[rev-vdW-DF2//r2SCAN+rVV10] otherwise bare Si0.5Ge0.5(001)-2×1 surface, biaxially strained by −2.0% to match the in-plane lattice of Si, reaction H* + H* → H2(g) (recombinative desorption) at neighbouring atoms of two dimers in one row (Ge-H and Ge-H), 2.36 nm² supercell (remark: r2SCAN+rVV10 missed its lab check on barriers; a state with two lone dangling bonds may have a lower, spin-polarized form; one random arrangement of the alloy): barrier height = 1.19 eV, barrier for the back reaction of the adsorbed products = 0.61 eV
[LAK on r2SCAN geometries] amorphous In-Ga mixed oxide with a molar In-to-Ga ratio of 3:1, O atom (bonded to 3 In; 3.26 Å from the defect) at an O vacancy holding one H (charge +1; as H on metal; the missing O was bonded to 1 In and 2 Ga; nearest metals Ga at 2.1 Å, In at 2.3 Å, Ga at 2.7 Å, Ga at 3.3 Å and In at 3.5 Å) (remark: such values missed their lab check; a learned potential made the glass): electric quadrupole coupling constant C_Q of the O-17 nucleus = 5.45 MHz